DFT results

reaction Al(CH3CH(CH2)CH3)3(g) + Ru(CO)5(g) → RuAl(s) + 3 CH3C(CH2)CH3(g) + 5 CO(g) + 3/2 H2(g)
functional: ωB97M-V with measured sublimation enthalpies and rev-vdW-DF2's formation energy of the solid
remark: this method missed its lab check
reaction enthalpy at 298 K: 2.25 eV

surface reaction CH₂C(ads) → CHC(ads) + H(ads) on ScSi(010) with mixed Sc/Si termination (c < a < b)
functional: harmonic transition-state theory on RPBE//rev-vdW-DF2
log10 of the forward rate constant in s⁻¹ (200 °C): 4.0
log10 of the forward rate constant in s⁻¹ (300 °C): 5.6
log10 of the forward rate constant in s⁻¹ (400 °C): 6.7
log10 of the backward rate constant in s⁻¹ (300 °C, per site at unit coverages): 5.5

tungsten nitride (W₂N) in #141, Ptᵢ migration
functional: r2SCAN meta-GGA
Bader charge of Pt (at the transition state): -0.97 e
magnetic moment of Pt (at the transition state): 0 μB
relaxation volume (at the transition state): 28.8 Å³
shortest Pt-W distance (at the transition state): 2.32 Å
shortest Pt-N distance (at the transition state): 2.59 Å

ferroelectric orthorhombic HfO₂, F replacing O adjacent to Si replacing Hf, charge 0, spin 1/2, on the O site with 3 Hf at a mean 2.10 Å, about C1 symmetry, nucleus: Hf with 7 O at 2.02 to 2.26 Å, 3.39 Å from the atom with the most spin
functional: r2SCAN on HSE06 geometries
remark: this charge is never the stable one; the electron may be partly the host's own; the isotropic part lacks core polarization
isotropic ¹⁷⁷Hf hyperfine coupling a: 15.2 MHz
axial ¹⁷⁷Hf hyperfine coupling b (A∥ = a + 2b): 0.92 MHz

amorphous Ga2O3, one triplet O2 molecule, at one cell's bottleneck, in a ring of 6 Ga and 6 O atoms, centred 1.56 Å from the nearest atom of the undisturbed glass, closest contact O to O 2.32 Å
functional: r2SCAN+rVV10
remark: not checked against measurements; a learned potential made the glass; bonds of the glass change; the search can miss sites where the gas takes an electron or reacts
barrier to permeation (highest point of the easiest path through the glass, relative to the free gas): 2.98 eV
barrier to diffusion (highest point of the easiest path through the glass, relative to the lowest site): 2.41 eV
zero-point correction to the barrier to permeation: 0.05 eV

bare Ru(0001), band of the antisymmetric N-C stretch of CH3 bonded to N (mixed with the rock of CH3 bonded to N; one mode per cell) at the reacting site before the step NMe2* → MeN=CH2* + H* (earlier: NMe2 is adsorbed alone), 1.0 nm² cell
functional: GGA-PBEsol
remark: not checked against measurements
infrared intensity (per cell, field normal to the surface): 0.1 km/mol

the aqueous conversion of [Ti(C10H14N2O8)(H2O)2]²⁺ (dodecahedral, singlet, ligand bound by 2 amine N and 4 carboxyl O, protonated at carboxyl O ×2) to [Ti(C10H14N2O8)(H2O)]²⁺ (pentagonal bipyramidal, singlet, ligand bound by 2 amine N and 4 carboxyl O, protonated at carboxyl O ×2), balanced by liquid water; ligand, in any protonation state: ethylenediaminetetraacetate
functional: r2SCAN-D4/SMD//B3LYP-D4 with no outer waters
remark: not checked against measurements
standard Gibbs energy change at 25 °C: -4.9 kJ/mol

hydroxyl-covered wurtzite-type ZnO(0001) bearing 5.6 bridge-bonded OH groups per square nanometer, surface Zn atom (bonded to 3 O, and to F of the adsorbate; 1.4 Å below the adsorbate-free surface's top heavy atom) beside reacted ClF3 (split into ClF2 (on O and Zn) and F (on Zn)), coverage 0.92 per nm²
functional: HSE06 ΔSCF on r2SCAN+rVV10 geometries
remark: its lab check passed, but had no case like this; the slab has an unscreened polarization field; the slab's own field lowers the top's lines by roughly 0.2 eV against the substrate's; its calibration, in a metal, may not carry over; other products may be lower
core-level Zn 2p3/2 binding energy (from the vacuum level of the adsorbate-free surface, calibrated to one measured line): 1024.52 eV

titanium silicide (Ti₅Si₃) in #193, N in an interstitial position, most stable site, N next to 6 Ti, N taken from N2 gas
functional: PBEsol on rescaled r2SCAN geometries
remark: not checked against measurements
solution energy (without zero-point energy): -4.06 eV
solution energy (with zero-point energy from r2SCAN): -4.05 eV

non-crystalline SiO₂ with free OH at an areal density of 1.4 nm⁻², etch step (*O)3Si(OH) + H2O(g) + H2O(g) → (*O)2Si(OH)2 + *OH + H2O(g) (H2O breaking the Si-O back bond, with a second H2O as the proton's relay), at the Si that starts bonded to O at 1.62, O at 1.63, O at 1.65 and O at 1.66 Å, whose 1.66 Å bond breaks, 1.45 nm² cell
functional: HSE06-D3(BJ)//r2SCAN+rVV10
remark: one patch of a glass that a learned potential made; one site of one small amorphous model; the surface is metastable, as it has a lower form
calculated gap of the thin slab with its surface states (before the step): 6.90 eV
highest occupied level of the slab (before the step, relative to vacuum): -8.95 eV
lowest unoccupied level of the slab (before the step, relative to vacuum): -2.05 eV
calculated gap of the thin slab with its surface states (at the transition state): 6.40 eV
calculated gap of the thin slab with its surface states (after the step, with any gaseous product gone): 7.10 eV
highest occupied level of the slab (after the step, with any gaseous product gone, relative to vacuum): -8.98 eV

(100)-oriented ZrN with a clean surface, etch step *Zr + *NH2 + HCl(g) → *Zr-Cl + NH3(g) (HCl turning NH2 into NH3; once the site has reacted with 2 HCl), 1.36 nm² cell
functional: RPBE//r2SCAN+rVV10
remark: not checked against measurements; a better way to the gas may need less
desorption energy of the gaseous product: 0.96 eV

3C-SiC in F-43m, Mg on C's site, neutral, Mg relaxed off the site, like an interstitial beside a vacancy
functional: GGA-PBEsol
remark: from a small supercell, whose images affect the defect strongly
distance from Mg to C (the 3 nearest C among the neighbors of Mg and of its starting site): 2.11 Å
stretching force constant between Mg and C (the 3 nearest C among the neighbors of Mg and of its starting site): 5.4 eV/Å²
distance from Mg to Si (the 3 nearest Si among the neighbors of Mg and of its starting site): 2.27 Å
stretching force constant between Mg and Si (the 3 nearest Si among the neighbors of Mg and of its starting site): 11.4 eV/Å²
distance from Mg to Si (the 4th nearest Si among the neighbors of Mg and of its starting site): 2.81 Å
stretching force constant between Mg and Si (the 4th nearest Si among the neighbors of Mg and of its starting site): 1.4 eV/Å²

bare p(2x2) Ge(100) slab with buckled Ge–Ge dimers, band of the rock of CH3 bonded to N (the 2nd highest in wavenumber of 3 such; 4 modes per cell) at the reacting site after the step Hf(NMe2)4 → Hf(NMe2)3* + NMe2*, 1.3 nm² cell
functional: GGA-PBEsol
remark: not checked against measurements; another conformer than in r2SCAN+rVV10; the product may have lower forms
infrared intensity (per cell, field normal to the surface): 6.3 km/mol

gallium antimonide (GaSb) in #216, Ga knock-on, bonded to 4 Sb, 144-atom cell at 0 K, kicked along [-1 0.15 0.55], 46° from pointing at a bonded neighbour, on a line that passes 1.2 Å from the Sb atom 4.9 Å ahead
functional: r2SCAN molecular dynamics
greatest kinetic energy of any other atom (after a recoil of 6.91 eV): 1.3 eV
greatest kinetic energy of any other atom (after a recoil of 8.29 eV): 1.2 eV
greatest kinetic energy of any other atom (after a recoil of 9.95 eV): 1.6 eV
greatest kinetic energy of any other atom (after a recoil of 11.9 eV): 2.0 eV
greatest kinetic energy of any other atom (after a recoil of 14.3 eV): 3.5 eV
greatest kinetic energy of any other atom (after a recoil of 17.2 eV): 5.5 eV

breaking of the Si-C bond in a cluster model of SiC or SiCO, Si(OH)₃-CH₂Si(OH)₃, by H2O in the aqueous phase, 3 further explicit waters, in pure water, associative path
functional: PBE0-D3(BJ)/SMD//B3LYP-D4
remark: this method missed its lab check; the change with temperature is unreliable
log10 of the Eyring rate per bond in s⁻¹ (80 °C, in pure water): -13.0
log10 of the Eyring rate per bond in s⁻¹ (160 °C, in pure water): -10.1

intermediate in the aqueous oxidation of the Si-Si bond of SiH(OSiH3)(SiH3)-SiH3 (a cluster model of silicon's native oxide) by H2O2 with F⁻, 3 further explicit waters, etchant at 1 mol/L, its parts already together, multistep oxidation; at this point: adduct
functional: B3LYP-D4/C-PCM
Si-Si distance (bond to the leaving group): 2.356 Å

N on Si's site near the interface of pseudomorphic Si0.75Ge0.25 on Si(001), 0.3 Å into the Si from interface 1
functional: r2SCAN meta-GGA
remark: one site in one model; one charge is only metastable; the same calculation in HSE06 missed its lab check
transition level above valence band of Si0.75Ge0.25 (+1/0): -0.14 eV

OH-terminated amorphous InGaZnO₄ (6.9 OH nm⁻²), C atom (in C12H33HfN4; bonded to 3 H and N; one of 4 alike) of reacted Hf(NEtMe)4 (turned into C12H33HfN4 (with H from the slab, on Ga and O)), coverage 0.43 per nm²
functional: HSE06 ΔSCF on r2SCAN+rVV10 geometries
remark: not checked against measurements; one small patch, and a learned potential made the glass; the surface is metastable, as it has a lower form; other products may be lower
core-level C 1s binding-energy shift (relative to C bonded to 3 H and N in gaseous Hf(NEtMe)4, a mean over 4 such atoms): -0.71 eV

amorphous indium gallium zinc oxide with an atomic ratio of In:Ga:Zn = 1:4:1, O atom (bonded to 3 Ga; 2.62 Å from the defect) at an O vacancy holding one H (charge -1; as H on metal; the missing O was bonded to 2 Ga and 1 Zn; nearest metals Ga at 1.3 Å, Ga at 1.7 Å, Zn at 2.1 Å, Ga at 3.0 Å and Ga at 3.5 Å)
functional: HSE06 on r2SCAN geometries
remark: such values missed their lab check; a learned potential made the glass; metals trap two of the electrons, and in HSE06 such forms are almost never as stable as charge +1
quadrupole coupling C_Q of ¹⁷O: 5.54 MHz

O diffusion along the coincidence interface of Ir(111) with N-terminated wurtzite AlN(000-1), matched at 4:3 surface cells, rotated by 30°, AlN strained by 1% and 1%
functional: RPBE
remark: the same calculation in r2SCAN missed its lab check; an idealized interface
energy of the substitutional O above the most stable state of O there: 0.66 eV

reaction RhCp(CO)2* → Rh(CO)2* + (Cp)* on Rh(211) precovered with 7.9 O per nm², 1.78 nm² cell
functional: optB88-vdW//rev-vdW-DF2
remark: the same calculation in rev-vdW-DF2 missed its lab check on clean surfaces' barriers; the layer rearranges into a higher form than its reference, and a lower one may exist; an adsorbate's ring lies on the surface, and has nearly left its metal
activation barrier from the adsorbed reactant: 0.44 eV

a-SiC:H with 42 at.% H (modeled as Si₄₀C₄₄H₆₀), reaction Si-C + HCl → Si-Cl + H-C of one molecule with one Si-C bond, at one 1.89 Å bond picked for a low product, with the attacked Si bonded to 4 C, and the leaving C to 1 H and 3 Si at angles of 84°, 113° and 116° to the bond, before the molecule comes
functional: r2SCAN+rVV10
remark: the glass is a bond-switching model
Bader charge of the attacked Si: 2.78 e
Bader charge of the leaving C: -2.03 e

the gas-phase oxidative addition Mo(EtCp)2 + CH3OH → MoH(CH3O)(EtCp)2
functional: ωB97X-D3(BJ)
activation entropy at 298 K and 1 bar (from separated reactants, singlet path): -194.0 J/(mol K)
zero-point contribution to the activation enthalpy (from separated reactants, singlet path): -1.4 kJ/mol

the gas-phase addition OsO4 + BCl3 → OsO3(BCl2O)Cl
functional: r2SCAN-D4//ωB97X-D3(BJ)
remark: not checked against measurements
reaction enthalpy at 298 K: 18.4 kJ/mol

vanadium aluminum carbide (V₂AlC) in #194, brittle cleavage parallel to the (0001) crystallographic plane, MAX-phase structure, cut between atomic planes 2.15 Å apart, with V outermost on one side and Al on the other
functional: r2SCAN meta-GGA
remark: r2SCAN probably overstates the clean faces' magnetism
traction (at a rigid opening of 0.15 Å): 14.8 GPa
traction (at a rigid opening of 0.3 Å): 24.1 GPa
traction (at a rigid opening of 0.45 Å): 29.2 GPa
traction (at a rigid opening of 0.6 Å): 31.4 GPa
traction (at a rigid opening of 0.69 Å): 31.7 GPa
traction (at a rigid opening of 0.8 Å): 31.3 GPa

cadmium telluride (CdTe), Pd in an interstitial position
functional: r2SCAN+rVV10 with HSE06 band edges
remark: a lower state may be missing; such peaks were too low in GaN
emission peak if radiative (electron capture at charge +1): 1.10 eV

atomic H adsorbed on Ir(211) precovered with 2.2 (MeCp) per nm², 1.82 nm² cell
functional: rev-vdW-DF2
shortest bond from adsorbate H to surface Ir: 1.61 Å

Zn on Al's site near the interface of amorphous Al2O3 on amorphous In3GaZn2O8, 2.3 Å into the amorphous Al2O3 from interface 2, at a site bonded to 4 O
functional: HSE06 hybrid DFT
remark: one site in one model; the glass itself may hold the carrier; this method missed its lab check
transition level above valence band of amorphous In3GaZn2O8 (0/-1): 0.63 eV
transition level below conduction band of amorphous In3GaZn2O8 (0/-1): 1.63 eV
transition level above valence band of amorphous Al2O3 (0/-1): 1.03 eV
transition level below conduction band of amorphous Al2O3 (0/-1): 4.40 eV

(100) LiF surface, reaction Li* + F* + iPrOH(g) → Li(OiPr)* + HF(g) at a top Li atom (originally bonded to 5 F), 1.18 nm² cell
functional: HSE06-D3(BJ)//r2SCAN+rVV10
remark: not checked against measurements
reaction energy of the ligand's uptake: 0.80 eV

titanium silicide (TiSi₂) in #70, Re replacing Ti, rich limits set by the pure elements or spontaneous vacancies, ignoring other compounds
functional: r2SCAN meta-GGA
remark: not checked against measurements
solution energy (Ti-rich, Re from bulk Re): 0.42 eV
solution energy (Si-rich, Re from bulk Re): -1.16 eV

CH₃NH(ads) → CH₃N(ads) + H(ads) on Al/Cu-terminated θ-CuAl₂(101)
functional: r2SCAN+rVV10//rev-vdW-DF2
remark: the same calculation in rev-vdW-DF2 missed its lab check
activation barrier from the adsorbed reactant: 1.58 eV

AlN (P63mc) with Sn on 6.25% of the Al sites (3.0×10²¹ cm⁻³), periodic array of neutral dopants, at the undoped r2SCAN lattice, no spin-orbit coupling
functional: TASK on r2SCAN geometries
remark: not checked against measurements; its carriers are neither clearly free nor bound
magnetic moment per dopant: 0.98 μB
magnetic moment on Sn: 0.20 μB
magnetic moment on Sn's neighbors: 0.47 μB